Task: estimate the HSE06 ΔSCF on r2SCAN geometries result for Li_i–N_O in zinc(II) oxide (charge 0, atom: N with 1 Li at 1.93 Å and 4 Zn at 1.94 to 1.96 Å, part of the defect) (remark: such values missed their lab check).
Answer: N 1s binding energy minus that of nitrogen substituting for oxygen in charge state -1 0.83 eV

Q: What does PBEsol ΔSCF on r2SCAN geometries give for the point defect Bi_Si in beta-silicon nitride (#176) (charge +1, atom: N with 2 Si at 1.72 Å and 1 Bi at 2.02 Å, 2.0 Å from the defect) (remark: such values missed their lab check; less sure, as charge may have moved towards the hole)?
A: The N 1s binding energy shift with respect to the corresponding site in the pristine bulk is 0.54 eV and the N 1s XPS chemical shift vs. the mean of all nitrogen sites in the defect-free crystal is 0.64 eV.

Task: estimate the PBEsol ΔSCF on r2SCAN+rVV10 geometries result for an N atom (bonded to 2 C and Hf; accepting an H bond from O; one of 2 alike) of intact adsorbed Hf(NMe2)4 on amorphous InGaZnO4 surface with OH at an areal density of 6.9 nm⁻² (surface coverage 0.86 nm⁻²) (remark: not checked against measurements; one small patch, and a learned potential made the glass; the surface is metastable, as it has a lower form).
Answer: ΔE_B(N 1s) vs. N bonded to 2 C and 1 Hf in Hf(NMe2)4(g) -0.48 eV

Q: What does PBEsol ΔSCF on r2SCAN geometries give for the point defect Ga_N in gallium(III) nitride (charge +4, atom: N with 5 Ga at 1.97 to 2.13 Å, 2.1 Å from the defect) (remark: such values missed their lab check)?
A: The change in nitrogen 1s binding energy from its perfect-crystal value is 1.96 eV.

Q: What does PBEsol ΔSCF on r2SCAN+rVV10 geometries give for an N atom (in C6H18HfN3; bonded to 2 C and Hf; one of 3 alike) of the adsorbed product of the step O-H* + Hf(NMe2)4 → O-Hf(NMe2)3* + HNMe2 on dimerized Ge(100) (2×1) fully covered by OH/H pairs, one per dimer, with the OH groups in line along one side of the row (surface coverage 0.78 nm⁻²) (remark: not checked against measurements; the product may have lower forms)?
A: The ΔE_B(N 1s) vs. N bonded to 2 C and 1 Hf in Hf(NMe2)4(g) is -0.42 eV.

Task: estimate the HSE06 ΔSCF on r2SCAN+rVV10 geometries result for an N atom (in C2H6N; bonded to 2 C, and to In of the surface) of the adsorbed product of the step SiMe3(NMe2) → SiMe3* + NMe2* on pristine InP (110) facet (surface coverage 0.68 nm⁻²) (remark: not checked against measurements; the product may have lower forms).
Answer: N 1s CLS (reference: N bonded to 2 C and 1 Si in gaseous TMSDMA) -2.11 eV

Task: estimate the HSE06 ΔSCF on r2SCAN geometries result for the point defect C_N in sinoite (disilicon dinitride oxide) (charge -1, atom: N with 3 Si at 1.70 to 1.75 Å, 2.8 Å from the defect) (remark: such values missed their lab check).
Answer: change in nitrogen 1s binding energy from its perfect-crystal value -0.95 eV

Q: What does PBEsol ΔSCF on r2SCAN geometries give for Al on In's site next to N on O's site in bixbyite In2O3 (Ia-3) (charge +1, on the In site with 6 O at 2.13 to 2.23 Å, atom: N with 1 O at 1.60 Å, 1 Al at 1.93 Å and 2 In at 2.30 Å, part of the defect) (remark: such values missed their lab check)?
A: The N 1s binding energy minus that of nitrogen substituting for oxygen in charge state -1 is 2.57 eV.

Task: estimate the PBEsol ΔSCF on r2SCAN geometries result for the point defect Hf_Al in aluminum nitride (charge +1, atom: N with 3 Al at 1.89 to 1.91 Å and 1 Hf at 2.02 Å, 2.0 Å from the defect) (remark: such values missed their lab check).
Answer: change in nitrogen 1s binding energy from its perfect-crystal value 0.62 eV

Task: estimate the PBEsol ΔSCF on r2SCAN+rVV10 geometries result for an N atom (bonded to H and 2 Si) of intact adsorbed SiMe3(NHSiMe3) on pristine RuAl (110) facet (surface coverage 1.00 nm⁻²) (remark: not checked against measurements; at best metastable, as a reacted form is lower).
Answer: core-level N 1s binding-energy shift (relative to N bonded to H and 2 Si in gaseous SiMe3(NHSiMe3), after adding the adsorbate-free surface's work function) -0.60 eV

Task: estimate the HSE06 ΔSCF result for an N atom (bonded to 2 Al at 1.88 to 1.90 Å and 2 Ga at 1.95 to 1.98 Å; 1.0 Å into the Al0.25Ga0.75N from the interface at the N face (000-1) of Al0.25Ga0.75N) in a stack of Al2O3 on Al0.25Ga0.75N(0001) (remark: atoms' shifts narrowly missed their lab check; one small model of the interface; the glass has partly ordered).
Answer: E_B − ⟨E_B⟩ for N 1s (average taken inside the Al0.25Ga0.75N) -0.10 eV

Q: What does PBEsol ΔSCF on r2SCAN+rVV10 geometries give for an N atom (bonded to 2 C and Si) of intact adsorbed SiH(NMe2)3 on bare α-Al2O3 (0001) substrate (surface coverage 0.73 nm⁻²) (remark: not checked against measurements)?
A: The N 1s core-electron binding energy shift (ΔCEBE) from N attached to 2 C and one Si in gaseous (Me2N)3SiH is 1.00 eV.

Q: What does r2SCAN ΔSCF on HSE06 geometries give for an N atom (bonded to 2 Si at 1.74 to 1.75 Å and 1 Ga at 1.92 Å; 3.0 Å from the defect's centre; 1.1 Å into the amorphous Si3N4 from the interface at the Ga face (0001) of GaN) at an N vacancy (charge 0; spin moment 1 μB; 1.4 Å into the GaN from the interface at the Ga face (0001) of GaN) in a stack of GaN capped with Si3N4 on its polar surfaces (remark: atoms' shifts narrowly missed their lab check; one small model of the interface; the mean of any spin-split line; includes this model's interface dipole)?
A: The N 1s binding energy shift referenced to the average in the interior of defect-free GaN is -0.23 eV.

Q: What does r2SCAN ΔSCF on r2SCAN+rVV10 geometries give for an N atom (in NH; bonded to H, and to 3 Ru of the surface) of the adsorbed product of the step NH2* → NH* + H* (earlier: NH2 is adsorbed alone) on uncovered (0001) face of ruthenium (surface coverage 0.99 nm⁻²) (remark: not checked against measurements; the product may have lower forms)?
A: The work-function-corrected N 1s binding energy shift vs. N with 3 bonded H neighbours in NH3 vapour (Φ of the adsorbate-free surface added) is -2.87 eV, the nitrogen 1s chemical shift (initial-state part, relative to nitrogen bonded to 3 H in NH3 vapour, after adding the work function of the surface without adsorbates) is 2.51 eV and the relaxation contribution to the N 1s chemical shift relative to N bonded to 3 H in the free NH3 molecule, after addition of the adsorbate-free substrate's work function is -5.38 eV.

Task: estimate the HSE06 ΔSCF result for an N atom (bonded to 1 Si at 1.90 Å and 3 Ga at 1.97 to 2.12 Å; 5.1 Å from the defect's centre; 0.6 Å into the Al0.25Ga0.75N from the interface at the N face (000-1) of Al0.25Ga0.75N) at an N vacancy (charge +1; 1.4 Å into the amorphous Si3N4 from the interface at the N face (000-1) of Al0.25Ga0.75N) in a stack of Al0.25Ga0.75N capped with Si3N4 on its polar surfaces (remark: atoms' shifts narrowly missed their lab check; one small model of the interface; atoms move off their sites).
Answer: N 1s CLS vs. the same atom with the defect absent 1.76 eV

Task: estimate the PBEsol ΔSCF on r2SCAN+rVV10 geometries result for an N atom (bonded to 2 C and Ta; one of 5 alike) of intact adsorbed Ta(NMe2)5 on hydroxylated monoclinic HfO2(-111), with 2.3 terminal OH and 2.3 bridging OH per nm² (coverage 0.76 per nm²) (remark: not checked against measurements; at best metastable, as a reacted form is lower).
Answer: core-level N 1s binding-energy shift (relative to N bonded to 2 C and Ta in gaseous Ta(NMe2)5, 1.45, 1.45 and 2.04 Å from its heavy neighbours) -0.68 eV

Q: What does PBEsol ΔSCF on r2SCAN+rVV10 geometries give for an N atom (bonded to 2 H and C, and to Cu of the surface; one of 2 alike) of intact adsorbed ethylenediamine on uncovered (111) face of copper (surface coverage 1.14 nm⁻²) (remark: not checked against measurements)?
A: The core-level N 1s binding-energy shift (relative to N bonded to 2 H and C in gaseous ethylenediamine, 1.47 Å from its heavy neighbour, after adding the adsorbate-free surface's work function) is -0.19 eV.

Q: What does PBEsol ΔSCF on r2SCAN+rVV10 geometries give for an N atom (bonded to 2 C and Ta, and to Mo of the surface; one of 3 alike) of intact adsorbed Ta(NMe2)5 on uncovered (110) face of molybdenum (surface coverage 0.89 nm⁻²) (remark: not checked against measurements; partly dissociated, with a bond stretched by over 18%; at best metastable, as a reacted form is lower)?
A: The core-level N 1s binding-energy shift (relative to N bonded to 2 C and Ta in gaseous Ta(NMe2)5, 1.45, 1.45 and 2.04 Å from its heavy neighbours, after adding the adsorbate-free surface's work function) is 0.45 eV.

Q: What does HSE06 ΔSCF on r2SCAN geometries give for N on O's site next to a vacancy of O in rutile SnO2 (P42/mnm) (charge +1, atom: N with 3 Sn at 1.99 to 2.10 Å, part of the defect) (remark: such values missed their lab check)?
A: The N 1s binding energy minus that of nitrogen substituting for oxygen in charge state -1 is 1.55 eV.

Q: What does HSE06 ΔSCF on r2SCAN+rVV10 geometries give for an N atom (in C8H19HfN2; bonded to 2 C and Hf; accepting an H bond from O) of the adsorbed product of the step O-Hf(NEt2)3* → O-Hf(NEt2)(NEtCHMe)* + HNEt2 (earlier: Hf(NEt2)4 binds at O-H and loses NEt2 as HNEt2) on SiO2(101) (α-cristobalite, single SiOH: 4.9 nm⁻²) (surface coverage 0.61 nm⁻²) (remark: not checked against measurements; the product may have lower forms)?
A: The core-level N 1s binding-energy shift (relative to N bonded to 2 C and Hf in gaseous Hf(NEt2)4) is 0.49 eV.

Task: estimate the r2SCAN ΔSCF on r2SCAN+rVV10 geometries result for an N atom (in C6H17N2OZr; bonded to 2 C and Zr) of the adsorbed product of the step O-Zr(NEtMe)3* + H2O → O-Zr(NEtMe)2(OH)* + HNEtMe (earlier: Zr(NEtMe)4 binds at O-H and loses NEtMe as HNEtMe) on hydroxylated m-ZrO2(-111) slab with 4.5 bridge-bonded OH per nm² of surface (surface coverage 0.75 nm⁻²) (remark: not checked against measurements; the product may have lower forms).
Answer: N 1s binding energy shift relative to N bonded to 2 C and Zr in gas-phase TEMAZ -0.31 eV, initial-state part of the N 1s shift (relative to N bonded to 2 C and Zr in gaseous Zr(NEtMe)4) 0.45 eV and final-state (screening) part of the N 1s shift (relative to N bonded to 2 C and Zr in gaseous Zr(NEtMe)4) -0.76 eV

Q: What does r2SCAN ΔSCF on r2SCAN+rVV10 geometries give for an N atom (in C6H16HfN2; bonded to 2 C and Hf; one of 2 alike) of the adsorbed product of the step O-H* + O-Hf(NEtMe)3* → (O)2Hf(NEtMe)2* + HNEtMe (earlier: Hf(NEtMe)4 binds at O-H and loses NEtMe as HNEtMe) on hydroxylated (0001) slab of hexagonal La2O3 (OH coverage: 10.0 nm⁻²) (surface coverage 0.83 nm⁻²) (remark: not checked against measurements; one of several forms of this termination; the surface is metastable, as it has a lower form; the product may have lower forms; a little less sure, as it converged slowly)?
A: The N 1s binding energy shift vs. N bound to 2 C and Hf in gaseous TEMAH is -1.80 eV and the N 1s core-level shift (final-state part only) vs. N bonded to 2 C and Hf in gas-phase tetrakis(ethylmethylamino)hafnium is -0.60 eV.

Task: estimate the r2SCAN ΔSCF on r2SCAN+rVV10 geometries result for an N atom (in C8H25N4Zr; bonded to H, 2 C and Zr; donating an H bond to O) of reacted Zr(NMe2)4 (turned into C8H25N4Zr (with H from the slab, on O)) on dimerized Si(100) (2×1) fully covered by OH/H pairs, one per dimer, with the OH groups in line along one side of the row (surface coverage 0.85 nm⁻²) (remark: not checked against measurements; other products may be lower).
Answer: N 1s XPS chemical shift referenced to nitrogen bonded to 2 C and Zr in gaseous tetrakis(dimethylamido)zirconium(IV) 1.45 eV, initial-state ΔBE of N 1s (reference: N bonded to 2 C and Zr in Zr(NMe2)4 vapor) 1.86 eV and final-state (screening) part of the N 1s shift (relative to N bonded to 2 C and Zr in gaseous Zr(NMe2)4) -0.41 eV

Task: estimate the r2SCAN ΔSCF on r2SCAN+rVV10 geometries result for an N atom (in C4H10N; bonded to 2 C, and to Si and Ti of the surface) of reacted Ta(NtBu)(NEt2)3 (split into C12H29N3Ta (on Si and Ti) and C4H10N (on Si and Ti)) on clean C54-TiSi2(001) slab (surface coverage 0.64 nm⁻²) (remark: not checked against measurements; the thin slab distorts; the surface is metastable, as it has a lower form; other products may be lower).
Answer: core-level N 1s binding-energy shift (relative to N bonded to 2 C and Ta in gaseous Ta(NtBu)(NEt2)3, after adding the adsorbate-free surface's work function) -0.50 eV, initial-state part of the N 1s shift (relative to N bonded to 2 C and Ta in gaseous Ta(NtBu)(NEt2)3, after adding the adsorbate-free surface's work function) 1.45 eV and final-state (screening) part of the N 1s shift (relative to N bonded to 2 C and Ta in gaseous Ta(NtBu)(NEt2)3, after adding the adsorbate-free surface's work function) -1.95 eV

Task: estimate the r2SCAN ΔSCF result for N on C's site next to a vacancy of C in 4H-SiC (P63mc) (4H polytype, charge -1, on the C site with 4 Si at 1.89 Å and the C site with 4 Si at 1.88 to 1.90 Å, atom: N with 3 Si at 1.79 Å, part of the defect) (remark: such values missed their lab check).
Answer: N 1s binding energy minus that of nitrogen substituting for carbon in charge state +1 -2.15 eV, N 1s initial-state CLS vs. N_C (q = +1) -2.24 eV and final-state relaxation contribution to the N 1s BE shift (reference: N on the C sublattice at charge +1) 0.09 eV

Q: What does RPBE ΔSCF on r2SCAN+rVV10 geometries give for an N atom (bonded to N and C, and to Al of the surface) of intact adsorbed benzotriazole on pristine NiAl (110) facet (surface coverage 1.08 nm⁻²) (remark: not checked against measurements)?
A: The core-level N 1s binding-energy shift (relative to N bonded to N and C in gaseous benzotriazole, after adding the adsorbate-free surface's work function) is -0.94 eV.

Q: What does PBEsol ΔSCF on HSE06 geometries give for an N atom (bonded to 4 Ga at 1.89 to 2.05 Å; 4.7 Å from the defect's centre; 1.2 Å into the GaN from the interface at the N face (000-1) of GaN) at an N vacancy (charge +3; 5.9 Å into the GaN from the interface at the N face (000-1) of GaN) in a stack of GaN capped with SiO2 on its polar surfaces (remark: atoms' shifts narrowly missed their lab check; one small model of the interface; not converged with the cell's size)?
A: The N 1s binding energy shift referenced to the average in the interior of defect-free GaN is 0.38 eV and the initial-state contribution to the N 1s core-level shift relative to the mean line position inside defect-free GaN is 0.23 eV.

Q: What does PBEsol ΔSCF on r2SCAN+rVV10 geometries give for an N atom (bonded to H and 2 C, and to Co of the surface) of intact adsorbed pyrrole on uncovered (0001) face of cobalt (surface coverage 1.19 nm⁻²) (remark: not checked against measurements)?
A: The core-level N 1s binding-energy shift (relative to N bonded to H and 2 C in gaseous pyrrole, after adding the adsorbate-free surface's work function) is -0.96 eV.

Task: estimate the r2SCAN ΔSCF on r2SCAN+rVV10 geometries result for an N atom (bonded to 2 C and Hf, and to Al of the surface; one of 2 alike) of intact adsorbed Hf(NMe2)4 on bare Al(111) (coverage 0.91 per nm²) (remark: not checked against measurements).
Answer: N 1s core-level shift (CLS) referenced to N with 2 C and one Hf as neighbors in the free Hf(NMe2)4 molecule, with the adsorbate-free substrate's work function added -0.14 eV, N 1s XPS binding energy shift due to initial-state effects, relative to N attached to 2 C and Hf in TDMAH vapor, with the surface's pre-adsorption work function added 1.80 eV and final-state (screening) part of the N 1s shift (relative to N bonded to 2 C and Hf in gaseous Hf(NMe2)4, after adding the adsorbate-free surface's work function) -1.94 eV

Task: estimate the r2SCAN ΔSCF result for Va_O–N_O in tetragonal hafnium orthosilicate (#141) (charge +1, atom: N with 1 Si at 1.63 Å and 2 Hf at 2.15 Å, part of the defect) (remark: such values missed their lab check).
Answer: N 1s binding energy minus that of nitrogen substituting for oxygen in charge state -1 1.25 eV, N 1s initial-state CLS vs. N_O (q = -1) 1.28 eV and final-state relaxation contribution to the N 1s BE shift (reference: N on the O sublattice at charge -1) -0.03 eV

Q: What does r2SCAN ΔSCF on r2SCAN+rVV10 geometries give for an N atom (in C6H18HfN3; bonded to 2 C and Hf; accepting an H bond from N; one of 3 alike) of the adsorbed product of the step N-H* + Hf(NMe2)4 → N-Hf(NMe2)3* + HNMe2 on TiN(111) with a complete NH monolayer at the would-be N positions (surface coverage 1.08 nm⁻²) (remark: not checked against measurements; an idealized termination; the product may have lower forms; the hole is probably overscreened in this small cell)?
A: The N 1s core-level shift (CLS) referenced to N with 2 C and one Hf as neighbors in the free Hf(NMe2)4 molecule, with the adsorbate-free substrate's work function added is -2.53 eV and the final-state (screening) part of the N 1s shift (relative to N bonded to 2 C and Hf in gaseous Hf(NMe2)4, after adding the adsorbate-free surface's work function) is -1.43 eV.

Q: What does PBEsol ΔSCF on HSE06 geometries give for an N atom (bonded to 3 Si at 1.70 to 1.71 Å; 3.7 Å into the amorphous Si4O5N2 from the interface) in a stack of Si4O5N2-covered Si(001) (remark: atoms' shifts narrowly missed their lab check; one small model of the interface)?
A: The N 1s chemical shift from the average binding energy in the bulk-like region of the amorphous Si4O5N2 is 0.05 eV, the initial-state shift ΔE_B of the N 1s level relative to its mean in the interior of the amorphous Si4O5N2 is -0.15 eV and the screening contribution to the N 1s binding energy shift relative to the average in the amorphous Si4O5N2 interior is 0.20 eV.